Compound & Space group & Method & Formation energy from the elements [eV per atom] & measured \\
\hline
Ti$_{2}$SrH$_{6}$ & #2 & r²SCAN+rVV10 & -0.6 & - \\
SnN$_{2}$O$_{6}$ & #164 & r²SCAN+rVV10 & -0.5 & - \\
CoMnGe$_{2}$ & #194 & DFT-r2SCAN & 0.0 & - \\
barium selenide & #63 & r²SCAN+rVV10 & -2.3 & BaSe (cubic, Fm-3m): formation enthalpy = -364 kJ/mol \\